Calculated properties

Calculations on C18H15CrNO3 (P-1) with HSE06 hybrid DFT yield a calculated energy gap of 4.0 eV.
With r2SCAN meta-GGA, we obtain for HfTi2AlN (Cmcm, No. 63) a calculated energy gap of 0.0 eV.